First-principles data

When N-doped HfS2 (P3̅m1), 1.04% N_S, 3.1×10²⁰ cm⁻³ (periodically doped bulk layered solid, neutral dopants, cell held at the pristine r2SCAN+rVV10 size and shape, no spin-orbit interaction) is calculated with LAK on r2SCAN+rVV10 geometries (remark: the same calculation in HSE06 missed its lab check), the hole optical effective mass is 0.869 mₑ and the unscreened plasma frequency is 0.702 eV.